MS0 run on 1T-vanadium(II) bromide, 2D slab, 2L (remark: not the ground state) finished: magnetization M = 1.00 μB/atom